detailed balance with unit sticking on RPBE//rev-vdW-DF2 predicts that Al(CH3CH(CH2)CH3)Cl2 adsorbed on Al/Cu-terminated η2-CuAl(001) (axes b < c < a) (remark: the same calculation in rev-vdW-DF2 missed its lab check on binding energies) has a log10 k_des (s⁻¹) at 200 °C of 6.8, a log10 k_des (s⁻¹) at 300 °C of 8.7 and a log10 k_des (s⁻¹) at 400 °C of 10.0.